DFT results

At the HSEsol level, the (010) surface of monoclinic Ba₂CN₂Br₂ [C2/m] (d_slab = 9.2 Å) shows an electron affinity of 1.42 eV.
At the EAM (force field) level, the (110) surface of tetragonal Ag₃Zr₂ [I4/mmm] (d_slab = 9.5 Å) shows a surface energy of 1.20 J/m2.